1. bare (110)-oriented tantalum surface, surface Ta atom (bonded to 14 Ta, and to N of the adsorbate; 2.2 Å below the adsorbate-free surface's top heavy atom) beside reacted NF3 (split into N (on Ta) and 3 × F (on Ta)), adsorbed at an areal density of 0.81/nm²: PBEsol ΔSCF on r2SCAN+rVV10 geometries (remark: its lab check passed, but had no case like this; other products may be lower) Ta 4f7/2 binding energy (referenced to the Fermi level, calibrated to one measured line) 22.00 eV, ΔEB(Ta 4f7/2) relative to the substrate line 0.43 eV